First-principles data

tetragonal CuGaSeS in No. 123 by SevenNet-0 (machine-learned potential) => mixing energy relative to CuGaSe<sub>2</sub> and CuGaS<sub>2</sub> in the P4/mmm structure -4.871 meV/atom
Cu2Ga2Se3S in I4/mmm by DFT (PBE) (remark: doubtful: it includes the strain energy of another functional's geometry) => mixing energy relative to CuGaSe<sub>2</sub> and CuGaS<sub>2</sub> in the P4/mmm structure 3.634 meV/atom